With rev-vdW-DF2, we obtain for SiH2N(C(CH3)(NCH(CH3)2))(CH(CH3)2)* decomposition to SiH2* and iPr-amd* on CoSi(100) with Co/Si termination (iPr-amd: N,N'-diisopropylacetamidinate) a N-Si separation at the saddle point for the dissociating bond of 2.33 Å, a magnitude of the imaginary frequency at the transition state in the rigid-slab approximation of 76 cm^-1, a transition-state net Bader charge of the adsorbate of -0.30 e and a ZPE correction to the forward barrier of -0.05 eV. Calculations on the reaction C2H2* → 2 CH* on Mo/Si-terminated tetragonal MoSi2(110) with rev-vdW-DF2 (remark: this method missed its lab check) yield an activation barrier relative to the adsorbed reactant of 1.65 eV and a transition-state energy referenced to the vapor-phase reactant of -1.47 eV. With PW6B95-D3(BJ)//ωB97X-D3(BJ), we obtain for the gas-phase reaction Hf(CH3O)3Cp + SiH3NHSiH3 → Hf(N(SiH3)2)(CH3O)3 + CpH (second reactant: a molecular model of an imide bridge; surface modeled: silicon nitride) (remark: not checked against measurements) an activation enthalpy at 298 K relative to the separated reactants on the singlet surface of 96.2 kJ/mol. With LAK on r2SCAN geometries, we obtain for 4H-SiC (P63mc) with Sn on 0.781% of the Si sites (3.8×10²⁰ cm⁻³) (periodic array of neutral dopants, site beside 4 C (hexagonal), at the undoped r2SCAN lattice, site symmetry 3m, no spin-orbit coupling) (remark: not checked against measurements; another form is close in energy, and other methods may prefer it) an rms electron–impurity matrix element times supercell volume at momentum transfer 1.18 Å⁻¹, 0.00 eV from the band edge of 8 eV Å³.